one In adatom on 4H-polytype SiC(0001) with every top Si capped by one H by transition-state theory on HSE06//r2SCAN+rVV10 with r2SCAN+rVV10's prefactor (remark: the same calculation in r2SCAN+rVV10 missed its lab check on barriers; only a scale, as the barrier is under 3 kT) → surface-diffusion hop rate per path, lowest-barrier direction, 25 °C 5.3e+11 s⁻¹, surface-diffusion hop rate per path, lowest-barrier direction, 100 °C 5.6e+11 s⁻¹, surface-diffusion hop rate per path, lowest-barrier direction, 250 °C 6e+11 s⁻¹, surface-diffusion hop rate per path, lowest-barrier direction, 400 °C 6.2e+11 s⁻¹
a single W adatom on one layer of pseudomorphic Rh on Cu(111) by transition-state theory on PBEsol (remark: not checked against measurements; the added element's arrangement is assumed; the prefactor is assumed, and may be tenfold off) → surface-diffusion hop rate per path, lowest-barrier direction, 25 °C 7.2e+07 s⁻¹, surface-diffusion hop rate per path, lowest-barrier direction, 100 °C 8.9e+08 s⁻¹, surface-diffusion hop rate per path, lowest-barrier direction, 250 °C 1.7e+10 s⁻¹, surface-diffusion hop rate per path, lowest-barrier direction, 400 °C 9.1e+10 s⁻¹
In adatom on Rh(100) by transition-state theory on r2SCAN+rVV10 (remark: this method missed its lab check on barriers; the program warned about an electronic state) → surface-diffusion hop rate per path, lowest-barrier direction, 25 °C 1700 s⁻¹, surface-diffusion hop rate per path, lowest-barrier direction, 100 °C 130000 s⁻¹, surface-diffusion hop rate per path, lowest-barrier direction, 250 °C 1.7e+07 s⁻¹, surface-diffusion hop rate per path, lowest-barrier direction, 400 °C 2.6e+08 s⁻¹
single Fe adatom on uncoated TiC(100) by transition-state theory on rev-vdW-DF2 with r2SCAN+rVV10's prefactor (remark: the same calculation in r2SCAN+rVV10 missed its lab check on barriers) → surface-diffusion hop rate per path, lowest-barrier direction, 25 °C 8.4e+07 s⁻¹, surface-diffusion hop rate per path, lowest-barrier direction, 100 °C 7.7e+08 s⁻¹, surface-diffusion hop rate per path, lowest-barrier direction, 250 °C 9.6e+09 s⁻¹, surface-diffusion hop rate per path, lowest-barrier direction, 400 °C 3.9e+10 s⁻¹
one Mo atom adsorbed on the Al(111) slab with an applied equibiaxial tensile strain of 3% by transition-state theory on r2SCAN+rVV10 (remark: not checked against measurements; functionals disagree on its spin) → surface-diffusion hop rate per path, lowest-barrier direction, 25 °C 1.4e+08 s⁻¹, surface-diffusion hop rate per path, lowest-barrier direction, 100 °C 1.3e+09 s⁻¹, surface-diffusion hop rate per path, lowest-barrier direction, 250 °C 1.7e+10 s⁻¹, surface-diffusion hop rate per path, lowest-barrier direction, 400 °C 6.9e+10 s⁻¹
a single Au adatom on W(110) under 1.5% of biaxial tension by transition-state theory on RPBE with r2SCAN+rVV10's prefactor (remark: not checked against measurements) → surface-diffusion hop rate per path, lowest-barrier direction, 25 °C 6.3e+08 s⁻¹, surface-diffusion hop rate per path, lowest-barrier direction, 100 °C 2.8e+09 s⁻¹, surface-diffusion hop rate per path, lowest-barrier direction, 250 °C 1.5e+10 s⁻¹, surface-diffusion hop rate per path, lowest-barrier direction, 400 °C 3.8e+10 s⁻¹
C adatom on Au(100) by transition-state theory on r2SCAN+rVV10 (remark: this method missed its lab check on barriers) → surface-diffusion hop rate per path, lowest-barrier direction, 25 °C 190 s⁻¹, surface-diffusion hop rate per path, lowest-barrier direction, 100 °C 24000 s⁻¹, surface-diffusion hop rate per path, lowest-barrier direction, 250 °C 5.7e+06 s⁻¹, surface-diffusion hop rate per path, lowest-barrier direction, 400 °C 1.2e+08 s⁻¹
single Ti adatom on monolayer h-BN under 1.5% of biaxial tension by transition-state theory on PBEsol with r2SCAN+rVV10's prefactor (remark: the same calculation in r2SCAN+rVV10 missed its lab check on barriers; a closer site of lower spin may have been missed) → surface-diffusion hop rate per path, lowest-barrier direction, 25 °C 6.6e+07 s⁻¹, surface-diffusion hop rate per path, lowest-barrier direction, 100 °C 6.5e+08 s⁻¹, surface-diffusion hop rate per path, lowest-barrier direction, 250 °C 9e+09 s⁻¹, surface-diffusion hop rate per path, lowest-barrier direction, 400 °C 3.8e+10 s⁻¹
isolated indium adatom on TiN(111) with NH groups filling all nitrogen sites of the next growth layer by transition-state theory on r2SCAN+rVV10 (remark: this method missed its lab check on barriers; an idealized termination) → surface-diffusion hop rate per path, lowest-barrier direction, 25 °C 1.2e+08 s⁻¹, surface-diffusion hop rate per path, lowest-barrier direction, 100 °C 9e+08 s⁻¹, surface-diffusion hop rate per path, lowest-barrier direction, 250 °C 8.7e+09 s⁻¹, surface-diffusion hop rate per path, lowest-barrier direction, 400 °C 3.1e+10 s⁻¹
Sn adatom on Ir(111) by transition-state theory on PBEsol with r2SCAN+rVV10's prefactor (remark: the same calculation in r2SCAN+rVV10 missed its lab check on barriers) → surface-diffusion hop rate per path, lowest-barrier direction, 25 °C 1.2e+10 s⁻¹, surface-diffusion hop rate per path, lowest-barrier direction, 100 °C 3.2e+10 s⁻¹
a single F adatom on bare RuO2(110) by transition-state theory on rev-vdW-DF2 (remark: the same calculation in r2SCAN+rVV10 missed its lab check on barriers) → surface-diffusion hop rate per path, lowest-barrier direction, 25 °C 0.00079 s⁻¹, surface-diffusion hop rate per path, lowest-barrier direction, 100 °C 1.2 s⁻¹, surface-diffusion hop rate per path, lowest-barrier direction, 250 °C 4800 s⁻¹, surface-diffusion hop rate per path, lowest-barrier direction, 400 °C 490000 s⁻¹
a single Na adatom on Pt(111) by transition-state theory on PBEsol with r2SCAN+rVV10's prefactor (remark: the same calculation in r2SCAN+rVV10 missed its lab check on barriers; only a scale, as the barrier is under 3 kT) → surface-diffusion hop rate per path, lowest-barrier direction, 25 °C 4.9e+11 s⁻¹, surface-diffusion hop rate per path, lowest-barrier direction, 100 °C 6e+11 s⁻¹, surface-diffusion hop rate per path, lowest-barrier direction, 250 °C 7.6e+11 s⁻¹, surface-diffusion hop rate per path, lowest-barrier direction, 400 °C 8.7e+11 s⁻¹
adsorbed Cl monomer on ML 1T-ZrS2 by transition-state theory on PBEsol (remark: the same calculation in r2SCAN+rVV10 missed its lab check on barriers; the prefactor is assumed, and may be tenfold off) → surface-diffusion hop rate per path, lowest-barrier direction, 25 °C 850000 s⁻¹, surface-diffusion hop rate per path, lowest-barrier direction, 100 °C 2.6e+07 s⁻¹, surface-diffusion hop rate per path, lowest-barrier direction, 250 °C 1.3e+09 s⁻¹, surface-diffusion hop rate per path, lowest-barrier direction, 400 °C 1.3e+10 s⁻¹
adsorbed Ni monomer on fully F-capped Si(111) (one F per topmost Si) by transition-state theory on PBEsol with r2SCAN+rVV10's prefactor (remark: the same calculation in r2SCAN+rVV10 missed its lab check on barriers; it lies within the top layers, so is no ordinary adatom; the saddle lies beneath the surface; an idealized termination; only a scale, as the barrier is under 3 kT) → surface-diffusion hop rate per path, lowest-barrier direction, 400 °C 4.1e+11 s⁻¹
P adatom on Zr(0001) by transition-state theory on r2SCAN+rVV10 with PBEsol's prefactor (remark: this method missed its lab check on barriers; the slab's magnetism may be an artefact) → surface-diffusion hop rate per path, lowest-barrier direction, 25 °C 7.2e+09 s⁻¹, surface-diffusion hop rate per path, lowest-barrier direction, 100 °C 2.8e+10 s⁻¹, surface-diffusion hop rate per path, lowest-barrier direction, 250 °C 1.3e+11 s⁻¹, surface-diffusion hop rate per path, lowest-barrier direction, 400 °C 3.1e+11 s⁻¹
a single Ti adatom on bare CoSi2(111), ending in a Si-Co-Si trilayer by transition-state theory on RPBE with r2SCAN+rVV10's prefactor (remark: the same calculation in r2SCAN+rVV10 missed its lab check on barriers) → surface-diffusion hop rate per path, lowest-barrier direction, 25 °C 4.4e-15 s⁻¹, surface-diffusion hop rate per path, lowest-barrier direction, 100 °C 1.3e-09 s⁻¹, surface-diffusion hop rate per path, lowest-barrier direction, 250 °C 0.0022 s⁻¹, surface-diffusion hop rate per path, lowest-barrier direction, 400 °C 6.4 s⁻¹
a single Co adatom on bare wurtzite ZnO(10-10) by transition-state theory on r2SCAN+rVV10 (remark: this method missed its lab check on barriers; functionals disagree on its spin) → surface-diffusion hop rate per path, lowest-barrier direction, 25 °C 2e+07 s⁻¹, surface-diffusion hop rate per path, lowest-barrier direction, 100 °C 2.3e+08 s⁻¹, surface-diffusion hop rate per path, lowest-barrier direction, 250 °C 3.6e+09 s⁻¹, surface-diffusion hop rate per path, lowest-barrier direction, 400 °C 1.6e+10 s⁻¹
a single Al adatom on Co(0001) under 1.5% of biaxial tension by transition-state theory on RPBE (remark: not checked against measurements; only a scale, as the barrier is under 3 kT) → surface-diffusion hop rate per path, lowest-barrier direction, 25 °C 4.7e+11 s⁻¹, surface-diffusion hop rate per path, lowest-barrier direction, 100 °C 6.3e+11 s⁻¹, surface-diffusion hop rate per path, lowest-barrier direction, 250 °C 8.9e+11 s⁻¹, surface-diffusion hop rate per path, lowest-barrier direction, 400 °C 1.1e+12 s⁻¹
isolated Co adatom on Ru(0001) whose top layer contains Zr at a fraction of 1/4 by transition-state theory on r2SCAN+rVV10 (remark: not checked against measurements; the added element's arrangement is assumed) → surface-diffusion hop rate per path, lowest-barrier direction, 25 °C 0.00025 s⁻¹, surface-diffusion hop rate per path, lowest-barrier direction, 100 °C 0.49 s⁻¹, surface-diffusion hop rate per path, lowest-barrier direction, 250 °C 2700 s⁻¹, surface-diffusion hop rate per path, lowest-barrier direction, 400 °C 320000 s⁻¹
lone Co adatom on biaxially stretched graphene (3% tensile strain) by transition-state theory on r2SCAN+rVV10 (remark: this method missed its lab check on barriers; assumes that the spin changes freely along the path) → surface-diffusion hop rate per path, lowest-barrier direction, 25 °C 3.9e+10 s⁻¹, surface-diffusion hop rate per path, lowest-barrier direction, 100 °C 1.2e+11 s⁻¹, surface-diffusion hop rate per path, lowest-barrier direction, 250 °C 4.7e+11 s⁻¹
single Ga adatom on uncoated GaAs(110) by transition-state theory on PBEsol with r2SCAN+rVV10's prefactor (remark: the same calculation in r2SCAN+rVV10 missed its lab check on barriers) → surface-diffusion hop rate per path, lowest-barrier direction, 25 °C 1.8e+08 s⁻¹, surface-diffusion hop rate per path, lowest-barrier direction, 100 °C 1.1e+09 s⁻¹, surface-diffusion hop rate per path, lowest-barrier direction, 250 °C 9.2e+09 s⁻¹, surface-diffusion hop rate per path, lowest-barrier direction, 400 °C 2.9e+10 s⁻¹
Ti adatom on Mo(211) by transition-state theory on RPBE with r2SCAN+rVV10's prefactor (remark: the same calculation in r2SCAN+rVV10 missed its lab check on barriers) → surface-diffusion hop rate per path, lowest-barrier direction, 25 °C 600000 s⁻¹, surface-diffusion hop rate per path, lowest-barrier direction, 100 °C 1.3e+07 s⁻¹, surface-diffusion hop rate per path, lowest-barrier direction, 250 °C 4.5e+08 s⁻¹, surface-diffusion hop rate per path, lowest-barrier direction, 400 °C 3.2e+09 s⁻¹
single In adatom on uncoated MgO(100) by transition-state theory on PBEsol with r2SCAN+rVV10's prefactor (remark: the same calculation in r2SCAN+rVV10 missed its lab check on barriers; only a scale, as the barrier is under 3 kT) → surface-diffusion hop rate per path, lowest-barrier direction, 25 °C 3.8e+11 s⁻¹, surface-diffusion hop rate per path, lowest-barrier direction, 100 °C 4.4e+11 s⁻¹, surface-diffusion hop rate per path, lowest-barrier direction, 250 °C 5.2e+11 s⁻¹, surface-diffusion hop rate per path, lowest-barrier direction, 400 °C 5.8e+11 s⁻¹
a single Ru adatom on monolayer 1T-PtSe2 by transition-state theory on HSE06//r2SCAN+rVV10 (remark: the same calculation in r2SCAN+rVV10 missed its lab check on barriers; may depend on the cell and k-mesh; the prefactor is assumed, and may be tenfold off) → surface-diffusion hop rate per path, lowest-barrier direction, 25 °C 1.0 s⁻¹, surface-diffusion hop rate per path, lowest-barrier direction, 100 °C 480 s⁻¹, surface-diffusion hop rate per path, lowest-barrier direction, 250 °C 570000 s⁻¹, surface-diffusion hop rate per path, lowest-barrier direction, 400 °C 3.1e+07 s⁻¹